Simulation summary

MACE-MPA-0 (machine-learned potential) predicts that Al5N2PAs2 (R3m) has an elastic stiffness c44 of 34.23 GPa, an isotropic Poisson ratio (VRH) of 0.343, a Vickers hardness predicted by an empirical model of 5.037 GPa, a polycrystalline longitudinal sound velocity of 6.487 km/s, a polycrystalline shear wave velocity of 3.172 km/s and a Debye temperature from elastic constants of 410.8 K.
PBEsol gives NaAg₂InCl₆ (R3) a ΔE_f of -1.01 eV per atom.
r2SCAN+rVV10 predicts that Pt₃S₄ (C2/m) has a density of states N(E) averaged over approximately E_F ± 0.2 eV of 0.392 states/eV per atom.
r²SCAN gives Ta₃Ni₄ (I4/mmm) a ΔE_f of -0.27 eV per atom.
AM05 gives ordered Cs₀.₅Rb₀.₅HgSb₀.₅P₀.₅ (P-3m1) an atomic volume of 34.4 Å³ per atom.
HSE06 predicts that MnPd₂Co₃ (C2/m) has a magnetic moment of 1.84 Bohr magnetons per atom.
r²SCAN predicts that CoPt₆In (P4/mmm) (remark: not the ground state) has an atomic volume of 15.4 Å³ per atom.
MACE-MPA-0 (machine-learned potential) predicts that SrY2S3 (P-3m1) (P3m1 order with 33% unlike pairs) has a ΔE_f of -2.04 eV per atom.
WC gives V₅RuGe₂ (P-4m2) (-1.6% uniaxial strain along [100]) a density of states N(E) averaged over approximately E_F ± 0.2 eV of 0.558 states/eV per atom.
PET-MAD-S 1.6 (machine-learned potential) gives WGeO₄ (Pnna) an atomic volume of 13.1 Å³ per atom.
HSE06 gives Ta3Ir4Al (P4/mmm) a density of states N(E) averaged over approximately E_F ± 0.2 eV of 0.443 states/eV per atom.
PBEsol predicts that Sb₂RuFeO₆ (Cm) (-3% uniaxial strain along [100]) has an atomic volume of 12.8 Å³ per atom.
PBEsol predicts that TaCo₂Al₅ (I4/mmm) has an atomic volume of 13.5 Å³ per atom.
r2SCAN+rVV10 gives SnPt3S8 (C2/m) (-2.4% biaxial strain in the (100) plane) an energy difference ΔE with respect to the unstrained lattice of 15.07 meV atom⁻¹ and an average in-plane stress (tensile positive) of -5.054 GPa.
WC gives TiAsSe₄ (P2/m) a density of states N(E) averaged over approximately E_F ± 0.2 eV of 0.455 states/eV per atom.
r²SCAN predicts that ordered SrMg₀.₅Hg₁.₅ (Cm) has a theoretical bandgap of 0.00 eV.